Computed values

KRb3Li4Te4 (I4mm, #107), -1.5% biaxial strain in the (001) plane, other dimensions held; r²SCAN; calculated electronic band gap 2.97 eV
Y2Mn2Ga2B (C2/m), +1% biaxial strain in the (100) plane; AM05; calculated electronic band gap 0.00 eV
cubic pyrochlore Ca2Ta2O7, +1% uniaxial strain along [110], other dimensions held; r²SCAN; calculated electronic band gap 2.69 eV
LiVC2O6 (R-3, #148); HSEsol; calculated electronic band gap 2.95 eV
Ca2HfS4 (Pbam, #55); DD-RSH-CAM; calculated electronic band gap 2.64 eV
Ca2CuInO3S (P4/nmm, #129), on the lattice of Sr2CuInO3S; M06-SX; calculated electronic band gap 1.61 eV
BaPd2Sb2 (I4/mmm, #139), +3.6% uniaxial strain along [100]; WC; calculated electronic band gap 0.00 eV
C10H18Br2Sb4Te2Sn (P-1); HSE06+D3(BJ); calculated electronic band gap 1.45 eV
Sn2As2Te5 (P-3m1, #164), -1% biaxial strain in the (0001) plane; HSE (remark: doubtful); calculated electronic band gap 0.30 eV
NiAs-type CrS, on the lattice of TiS; PBEsol+DMFT; calculated electronic band gap 0.00 eV
InSe (I4/mmm, #139), +1% biaxial strain in the (001) plane; r²SCAN; calculated electronic band gap 0.00 eV [observed: unstrained InSe (layered): band gap = 1.29 eV (indirect)]
Ba3In2As2P2 (Cm, #8), +1.5% biaxial strain in the (001) plane, other dimensions held; HSE; calculated electronic band gap 0.81 eV
β-MoSi2 (P6_222, #180); WC (remark: doubtful: the gap is so narrow that the bands may be crossed or inverted); calculated electronic band gap 0.04 eV
CmO2 (Fm-3m, #225); HSE (remark: doubtful); calculated electronic band gap 0.00 eV
stannite Cu2ZnSiTe4; B3LYP; calculated electronic band gap 1.24 eV [observed: band gap = 1.47 eV (stannite, 300 K, direct)]
Sr2NiF6 (P-3m1); HSE; calculated electronic band gap 6.48 eV